{"formula": "NaIn(AsO4)F", "sg": "C2/c", "xc": "r2SCAN shifted to the HSE06 gap", "onset of direct absorption at 1 per μm [eV]": 5.41, "computed onset above band gap [eV]": 0.71, "onset of direct absorption at 10 per μm [eV]": 5.91, "direct absorption at 589 nm [per μm]": 0.00, "efficiency of an ideal solar cell 0.5 μm thick by direct absorption [%]": 0.0}
{"formula": "Sr2Ag3AlGe4 (strontium silver aluminum germanide)", "sg": "P-4m2", "xc": "r2SCAN meta-GGA", "plasma frequency [eV]": 4.36, "rms Fermi velocity [×10⁵ m/s]": 7.63, "resistivity times mean free path [×10⁻¹⁶ Ω m²]": 21.3, "lowest plasma frequency [eV]": 1.69, "highest plasma frequency [eV]": 5.20, "resistivity times mean free path along best axis [×10⁻¹⁶ Ω m²]": 15.2}
{"formula": "Ba-Sr-Ca compound Ba4Sr5Ca2", "sg": "C2/m", "xc": "r2SCAN meta-GGA", "energy of formation [eV/atom]": 0.04}
{"formula": "MnThBr6 (manganese thorium bromide)", "sg": "P-31m", "xc": "r2SCAN+U+rVV10", "electron density of states mass [m_e]": 7.2, "effective density of conduction states at 300 K [per cm³]": 4.8e+20, "distance to the next conduction band of its spin [eV]": 0.53, "hole mass [m_e]": 6.0, "hole density of states mass [m_e]": 9.0, "effective density of valence states at 300 K [per cm³]": 6.8e+20}
{"formula": "TaNb4Ga3", "sg": "I4/mcm", "xc": "r2SCAN meta-GGA", "plasma frequency [eV]": 2.56, "rms Fermi velocity [×10⁵ m/s]": 2.74, "resistivity times mean free path [×10⁻¹⁶ Ω m²]": 23.1, "lowest plasma frequency [eV]": 1.91, "highest plasma frequency [eV]": 3.51, "resistivity times mean free path along best axis [×10⁻¹⁶ Ω m²]": 13.8}
{"formula": "Ti-Cr compound TiCr5", "sg": "Cmmm", "xc": "r2SCAN meta-GGA", "plasma frequency [eV]": 3.49, "rms Fermi velocity [×10⁵ m/s]": 3.62, "resistivity times mean free path [×10⁻¹⁶ Ω m²]": 16.3, "lowest plasma frequency [eV]": 2.77, "highest plasma frequency [eV]": 4.29, "resistivity times mean free path along best axis [×10⁻¹⁶ Ω m²]": 9.63}
{"formula": "Ca2Pd2As (calcium palladium arsenide)", "sg": "Immm", "xc": "r2SCAN meta-GGA", "electrons per atom (filled shells, Pd 4d)": 9.5, "band centre from the Fermi level (filled shells, Pd 4d) [eV]": -3.13, "electrons per atom (filled shells, As 4s)": 1.8, "band centre from the Fermi level (filled shells, As 4s) [eV]": -11.22, "electrons per atom (filled shells, As 4p)": 4.3, "band centre from the Fermi level (filled shells, As 4p) [eV]": -3.27}
{"formula": "HfPdAuGa", "sg": "F-43m", "xc": "r2SCAN meta-GGA", "absorption of a small sphere in water (400 to 700 nm) [μm²/μm³]": 20, "absorption of a small sphere in water (700 to 1350 nm) [μm²/μm³]": 4.6}
{"formula": "Mg-Pt-Cu compound MgPt3Cu2", "sg": "Cmmm", "xc": "r2SCAN meta-GGA", "unscreened plasma energy of free electrons [eV]": 6.00, "least unscreened plasma energy over polarisations [eV]": 5.00, "plasmonic quality −ε1/ε2 at 633 nm": 0.46, "sunlight absorbed by an opaque piece [%]": 33, "daylight through a 10 nm film [%]": 27, "width of hyperbolic range [eV]": 0.00}
{"formula": "Mg2PdZn", "sg": "P4/mmm", "xc": "r2SCAN meta-GGA", "elastic constant (C11) [GPa]": 100, "elastic constant (C12) [GPa]": 65.4, "elastic constant (C13) [GPa]": 67.5, "elastic constant (C33) [GPa]": 90.2, "elastic constant (C44) [GPa]": 63.9, "elastic constant (C66) [GPa]": 66.4}
{"formula": "La-Rh-Ir-Pt compound La6RhIrPt2", "sg": "R3", "xc": "r2SCAN meta-GGA", "resistivity times mean free path along worst axis [×10⁻¹⁶ Ω m²]": 33.5}
{"formula": "KBaNbS4 (potassium barium niobium sulfide)", "sg": "Pnma", "xc": "r2SCAN+rVV10", "computed band gap [eV]": 2.38}
{"formula": "CsTlV2O6 (cesium thallium vanadium oxide)", "sg": "C2/c", "xc": "r2SCAN meta-GGA", "field gradient Vzz (Cs) [×10²¹ V/m²]": -3.68, "field gradient's asymmetry (Cs)": 0.18, "quadrupole coupling size (Cs) [MHz]": 0.305, "highest NQR line (Cs) [MHz]": 0.065, "field gradient Vzz (Tl) [×10²¹ V/m²]": 9.69, "field gradient's asymmetry (Tl)": 0.66}
{"formula": "Ba2Ag3InSb4", "sg": "P-4m2", "xc": "r2SCAN+rVV10", "permittivity at 633 nm (ε1)": 8.0, "permittivity at 633 nm (ε2)": 14}
{"formula": "CrTi2O5 (chromium titanium oxide)", "sg": "P-1", "xc": "r2SCAN+U", "gap slope with pressure [meV/GPa]": -12.5, "computed gap slope with log volume [eV]": 2.54, "computed least direct gap slope with log volume [eV]": 2.38, "log moment slope with log volume": 0.28, "hydrostatic bulk modulus [GPa]": 203}
{"formula": "V-Ni-Pd-Pt compound VNi2PdPt", "sg": "P21/m", "xc": "r2SCAN meta-GGA", "states at Fermi level with spin-orbit coupling [per eV per atom]": 0.72}
{"formula": "Ta4GeC2S", "sg": "P-6m2", "xc": "r2SCAN meta-GGA", "resistivity times mean free path along worst axis [×10⁻¹⁶ Ω m²]": 13.0}
{"formula": "La-Y-Ni compound LaY2Ni", "sg": "Pnma", "xc": "r2SCAN meta-GGA", "plasma frequency [eV]": 1.43, "rms Fermi velocity [×10⁵ m/s]": 1.92, "resistivity times mean free path [×10⁻¹⁶ Ω m²]": 50.7, "lowest plasma frequency [eV]": 1.33, "highest plasma frequency [eV]": 1.52, "resistivity times mean free path along best axis [×10⁻¹⁶ Ω m²]": 47.2}
{"formula": "wolframite-type ScTaO4", "sg": "P2/c", "xc": "r2SCAN meta-GGA", "bulk over shear modulus": 2.39, "longitudinal sound speed [km/s]": 6.55, "transverse sound speed [km/s]": 3.39, "mean sound speed [km/s]": 3.80, "Debye temperature [K]": 499, "minimum lattice thermal conductivity [W/(m K)]": 1.4}
{"formula": "Mg-Pd-Au compound Mg8Pd2Au", "sg": "Immm", "xc": "r2SCAN meta-GGA", "volume [Å³/atom]": 18.7}
{"formula": "C16H20Mo6N6O22Zn", "sg": "P-1", "xc": "r2SCAN+rVV10", "electrons per atom (filled shells, O 2p)": 4.8, "band centre from the valence band top (filled shells, O 2p) [eV]": -2.57, "electrons per atom (filled shells, N 2p)": 3.4, "band centre from the valence band top (filled shells, N 2p) [eV]": -5.38, "electrons per atom (filled shells, H 1s)": 0.6, "band centre from the valence band top (filled shells, H 1s) [eV]": -6.27}
{"formula": "NiRhTe4", "sg": "C2/m", "xc": "r2SCAN+rVV10", "resistivity times mean free path along worst axis [×10⁻¹⁶ Ω m²]": 32.2}
{"formula": "Fe-Cu-Zn compound FeCu4Zn5", "sg": "P4/mmm", "xc": "r2SCAN meta-GGA", "remark": "metallic, and in good metals electrons carry most of the heat", "bulk over shear modulus": 2.73, "longitudinal sound speed [km/s]": 4.86, "transverse sound speed [km/s]": 2.41, "mean sound speed [km/s]": 2.71, "Debye temperature [K]": 348, "minimum lattice thermal conductivity [W/(m K)]": 1.0}
{"formula": "Na2Mn2VSe4 (sodium manganese vanadium selenide)", "sg": "C2/m", "xc": "r2SCAN meta-GGA", "hole mass (along b) [m_e]": 2.6, "hole mass (at 2° from c) [m_e]": 18}